* perovskite GdInO3: DFT-r2SCAN rms displacement along one axis at 298 K (Gd) 0.079 Å, rms displacement along one axis at 298 K (In) 0.065 Å, rms displacement along one axis at 298 K (O) 0.096 Å
* wurtz-stannite AgCd2GaSe4 (Pmn21, No. 31): r2SCAN+rVV10 highest phonon frequency 260 cm-1, highest longitudinal phonon frequency at gamma 260 cm-1, mean phonon frequency 132 cm-1, Debye temperature of the mean phonon frequency 253 K, widest phonon gap 27 cm-1, zero point energy 24.5 meV/atom